At the DFT-r2SCAN level, the rhombohedral Ho₆WN₆F₆(21̄1̄3) surface in R3̄ shows a γ_surf of 1.18 J/m2.